Calculated properties

clean NiAl(110), reaction MoO2Cl2 → MoO2Cl* + Cl*, supercell area of 0.92 nm²
functional: r²SCAN+rVV10
remark: this method missed its lab check on barriers; a higher saddle may lie on the way; a structure isn't fully relaxed
activation energy from the adsorbed state: 0.15 eV

gaseous RuCl2Br⁺, triplet, cation of: bromodichlororuthenium
functional: B2GP-PLYP-D3(BJ)//ωB97X-D3(BJ)
remark: the singlet is spin-contaminated, so the true gap is probably about twice this; a ground state's spin is unsure
triplet-to-singlet electronic energy change: 0.35 eV

amorphous Ga-Zn oxide (Ga:Zn = 2:1), Ga atom (with a share of the trapped electrons; neighbours O at 1.89, 1.95, 2.00 and 2.02 Å; nearest metal Ga at 2.57 Å; 1.74 Å from the defect) at an O vacancy (charge 0; the missing O was bonded to 3 Ga; nearest metals Ga at 1.6 Å, Ga at 1.7 Å, Ga at 2.4 Å, Ga at 2.8 Å and Zn at 3.1 Å)
functional: r²SCAN
remark: such values missed their lab check; a learned potential made the glass; includes a lasting rearrangement of the glass
nuclear quadrupole coupling constant C_Q of ⁷¹Ga: 18.4 MHz
electric field gradient asymmetry parameter: 0.20

amorphous Al2O3 with 7.2 OH per nm², full inhibitor layer of HCOOH (bound by HCOOH + OH* → CHO2* + H2O), 1.11 nm² cell, 4.5 molecules per nm²
functional: r²SCAN+rVV10
remark: this method missed its lab check on layers' densities and losses; one patch of a glass that a learned potential made; sensitive to the site; the slab has a lower form
mean ΔE_r per molecule: -0.40 eV
reaction energy for re-adsorption of the most weakly bound molecule: -0.07 eV

wurtzite-structure AlN with 25% of its cation sites occupied by Sc, (0001) film, in-plane biaxial strain -3%, a single quasi-random Al₃₆Sc₁₂N₄₈ configuration
functional: GGA-PBEsol
remark: the same calculation in r2SCAN+rVV10 missed its lab check
ε_xx^∞ (x ⊥ c): 5.18
optical dielectric constant along the c-axis: 5.42

hydroxylated anatase TiO₂ (001) surface, terminal OH density 4.7 nm⁻², following replacement of 4.7 OH nm⁻² by F, reaction OH(surface) + HF(g) → F(surface) + H2O(g), cell area 1.28 nm²
functional: rev-vdW-DF2//r²SCAN+rVV10
remark: not checked against measurements
ΔE_r averaged over coverage from 0 to this value: -0.32 eV
mean energy change of the reaction on going from 3.1 nm⁻² to this coverage: -0.22 eV

reaction of HCl with Si(OH)₄ in water to give H₂O and SiCl(OH)₃, un-ionized molecules at 1 M in pure water, without explicit solvation
functional: ωB97M-V/SMD//B3LYP-D4
remark: checked against only a few measurements
reaction Gibbs energy Δ_rG at 25 °C: 9.7 kJ/mol
ΔE_rxn (electronic): -2.0 kJ/mol

Si-I, Se substitutional (Se(Si)), defects of charge +2 at 1×10²⁰ cm⁻³, 300 K, single-mode relaxation time approximation, no scattering by free electrons or holes
functional: PBEsol (partly with r²SCAN force constants) + T-matrix and Boltzmann transport
remark: the same calculation in r2SCAN missed its lab check on dopants that give free carriers; from a small supercell, whose images affect the defect strongly
cut-off frequency below which phonon modes account for 50% of the lattice heat conduction: 1.5 THz
mean free path below which phonons carry 50% of the heat: 1600 nm

amorphous AlN, reaction Al-N + HF → Al-F + H-N of one molecule with one Al-N bond, at one 1.9 Å bond picked as typical, with the attacked Al bonded to 4 N, and the leaving N to 4 Al at angles of 112°, 116° and 121° to the bond
functional: r²SCAN+rVV10
remark: this method missed its lab check on reaction energies; a learned potential made the glass; other bonds change too; the search is unsure in glasses with a metal; the molecule falls apart with no barrier; the attacked bond doesn't fully break
Gibbs free energy of reaction at 25 °C with each gas at 1 bar: 0.75 eV
Gibbs free energy of reaction at 400 °C with each gas at 1 bar: 1.33 eV
Gibbs free energy of reaction at 900 °C with each gas at 1 bar: 2.09 eV

ionizing collision of an electron with a free SbHF molecule producing SbH + F⁺ + 2e
functional: ωB97M-V//ωB97X-D3(BJ)
remark: not checked against measurements
0 K thermochemical limit for the reaction: 21.64 eV

Pt interstitial in a-Ti₃₇Al₂₇C₃₆, seeded in the largest open-volume sites and relaxed, site-averaged
functional: PBEsol on r²SCAN geometries
remark: not checked against measurements; a learned potential made the glass
solution energy referenced to bulk Pt: -1.56 eV

amorphous indium zinc oxide with an atomic In:Zn ratio of 5:1, In atom (bonded to 5 O; 3.87 Å from the defect) at interstitial H (charge +1; as a hydroxyl; nearest metals Zn at 2.6 Å, In at 2.7 Å, Zn at 2.8 Å, In at 2.9 Å and In at 3.2 Å)
functional: r²SCAN
remark: not checked against measurements; a learned potential made the glass; without the cell's charged background, about 0.2 eV higher per unit of positive charge; with the core hole its sign may differ
initial-state chemical shift of the In 1s binding energy from its mean in the defect-free film: 0.02 eV
initial-state ΔBE(In 1s) vs. the same atom without the defect: -0.02 eV

MoF₅ + HI + H₂ thermal ALD of Mo on an Mo(110) substrate, reactants dosed in the order listed, doses: 10 Pa for 2 s then 100 Pa for 10 s then 100 Pa for 10 s, with 5 s purges
functional: a mean-field microkinetic model on rev-vdW-DF2 (worse than guessing on published processes)
remark: this model missed its lab check; rests on which adsorbates are assumed to crowd each other; by-products leave only because the model's crowding weakens their binding
lowest deposition temperature within the ALD window, scanned from 50 to 400 °C: 250 °C
ALD window upper limit (scan range 50–400 °C): 400 °C

*HCN → *CH + *N on CoSi₂(111) (Si-terminated)
functional: harmonic transition-state theory on r²SCAN+rVV10//rev-vdW-DF2
remark: the same calculation in rev-vdW-DF2 missed its lab check on barriers
log10 k_f(200 °C) in s⁻¹: -11.7
log10 k_f(300 °C) in s⁻¹: -7.3
log10 k_f(400 °C) in s⁻¹: -4.3
reactive sticking coefficient at 300 °C (log10): -10.6

bixbyite In2O3 (Ia-3), Zn on In's site next to a vacancy of O, charge +1, on the In site with 6 O at 2.13 to 2.23 Å, atom: Zn with 5 O at 2.01 to 2.17 Å, part of the defect
functional: r²SCAN ΔSCF
remark: such values missed their lab check, which had only other elements
Zn 2p XPS chemical shift vs. Zn on the In site (q = -1): 0.97 eV
initial-state component of the Zn 2p XPS chemical shift, referenced to zinc substituting for indium in the -1 charge state: 1.17 eV
final-state screening term in ΔE_B(Zn 2p) relative to Zn_In(q = -1): -0.20 eV

wurtzite Al₀.₇₅Sc₀.₂₅N alloyed with Mg and Si at 2.08% and 2.08% of the cation sites, respectively, fully relaxed, single Al₃₄Sc₁₂SiMgN₄₈ SQS, single domain
functional: LDA
remark: the same calculation in r2SCAN+rVV10 missed its lab check
d33: 18.0 pm/V
d31: -6.7 pm/V
d15: -3.1 pm/V
effective d33,f of a film clamped by its substrate, along c: 10.30 pm/V

a-SiOCN (11 at.% H, Si₄₀O₄₀N₁₈C₁₀H₁₄ supercell), one Ar atom, saddle point at the diffusion bottleneck in one simulation cell, ring of 7 Si + 2 N + 5 O, center 1.81 Å from the nearest unperturbed host atom, closest contact d(Ar–O) = 2.50 Å
functional: r²SCAN+rVV10
remark: the glass is a bond-switching model
q_Bader(Ar): -0.01 e
maximum atomic displacement of the glass: 1.46 Å
distortion energy of the glass matrix: 1.31 eV

clean (110) face of SnO₂ in the tetragonal rutile structure, etch step CH3F(g) → CH3 (on 1 O) + F (on 1 Sn) (CH3F breaking its C-F bond), in-plane cell area of 1.29 nm²
functional: HSE06-D3(BJ)//r²SCAN+rVV10
remark: not checked against measurements; sensitive to the slab's thickness
adsorption energy of the pre-reaction complex (negative if exothermic): -0.82 eV
reaction energy from separated reactants to product: -2.22 eV

monoclinic HfO₂ (P2₁/c), Mo incorporated on the Hf sublattice (Mo(Hf)), charge state +2
functional: r²SCAN
remark: such values missed their lab check
initial-state O 1s core-level shift ΔE_B with respect to the perfect crystal for the atom at 1.8 Å from the defect centre: 2.00 eV
initial-state O 1s core-level shift ΔE_B with respect to the perfect crystal for the atom at 1.9 Å from the defect centre: 1.62 eV
initial-state O 1s core-level binding energy shift relative to pristine bulk for an atom 2.0 Å from the defect center (3rd highest value among 3 inequivalent site types at that distance): 1.07 eV
initial-state ΔE_B(O 1s) w.r.t. perfect crystal (one atom at r = 2.0 Å from defect center, 2nd highest value of 3 site types at this r): 1.19 eV
initial-state O 1s BE shift vs. pristine bulk (one atom at 2.0 Å from the defect center, highest-valued of 3 distinct environments there): 1.30 eV
initial-state O 1s core-level shift ΔE_B with respect to the perfect crystal for the atom at 2.2 Å from the defect centre: 0.82 eV

gaseous Ta(N(CH3)2)Cl4
functional: ωB97X-D3(BJ)
permanent dipole moment: 4.71 D

wurtzite GaN (P63mc), F on N's site next to a vacancy of Ga, charge 0, C1 but nearly Cs symmetry, atom: the defect's F, with 3 Ga as neighbours
functional: PBEsol at r²SCAN's lattice
Einstein frequency along the stiffest axis (all other atoms fixed): 290 1/cm

non-crystalline InGaZnO₄, In atom (neighbours O at 2.11, 2.14, 2.15, 2.15, 2.18 and 2.34 Å; nearest metal Ga at 3.07 Å; 4.5 Å from the defect) at interstitial H (charge 0; as H on metal; nearest metals Zn at 1.7 Å, In at 2.1 Å, In at 2.7 Å, In at 3.1 Å and Ga at 3.3 Å)
functional: r²SCAN
remark: a learned potential made the glass; the structure isn't a minimum in HSE06; this form is never the stable one in HSE06
site-projected s spin magnetisation (PAW sphere): -0.002 electrons
n_p↑ − n_p↓ within the atomic PAW sphere: 0.002 electrons
d spin density integrated over the atom's PAW sphere: 0.005 electrons

a-SiO₂ with CH₃ bonded to surface Si at 4.1 groups/nm², F atom (bonded to Hf; F-Hf 1.94 Å; one of 2 alike) of intact adsorbed HfF4, adsorbed at a surface density of 0.69 × 10¹⁴ per cm²
functional: HSE06 ΔSCF on r²SCAN+rVV10 geometries
remark: its lab check passed, but had no case like this; one small patch, and a learned potential made the glass
F 1s XPS binding energy referred to the vacuum level of the surface before adsorption and calibrated to a single measured peak: 689.25 eV

protolytic elimination of HCl from WO₂Cl₂ + N₂H₄ to form WO₂(NH₂NH)Cl in the gas phase
functional: transition-state theory with Eckart tunneling on r²SCAN-D4//ωB97X-D3(BJ)
remark: the same calculation in ωB97M-V missed its lab check on rates
common logarithm of the high-pressure limiting rate coefficient in cm³ molecule⁻¹ s⁻¹ at 100 °C: -15.3
common logarithm of the high-pressure limiting rate coefficient in cm³ molecule⁻¹ s⁻¹ at 200 °C: -15.2
common logarithm of the high-pressure limiting rate coefficient in cm³ molecule⁻¹ s⁻¹ at 300 °C: -15.0
common logarithm of the high-pressure limiting rate coefficient in cm³ molecule⁻¹ s⁻¹ at 400 °C: -14.9